{"compound": "Y4MgSe7", "space_group": "Cm", "system": "electrons", "method": "HSE06+SOC", "Seebeck coefficient at 900 K (doping 1e+18 per cm³) [μV/K]": -575, "Seebeck coefficient at 900 K (doping 1e+19 per cm³) [μV/K]": -377, "Seebeck coefficient at 900 K (doping 1e+20 per cm³) [μV/K]": -184}